Calculated properties

| Compound | Space group | Case | Method | Result |
|---|---|---|---|---|
| Ca2MgPd4Sb3 | P-4m2 | Cd substituting for Ca, 1 in 8 | optB88-vdW | density of states within about 0.4 eV of the Fermi level 0.496 states/eV per atom |
| Hg2Zn5S4Se3 | Cm | - | r2SCAN meta-GGA | lattice constant a 6.881 Å; lattice constant b 3.973 Å; lattice constant c 23.30 Å |